Computed values

Within DFT-r2SCAN, VIr2 in No. 12 is found to have a mean V–neighbor distance (12 nearest neighbors) of 2.684 Å.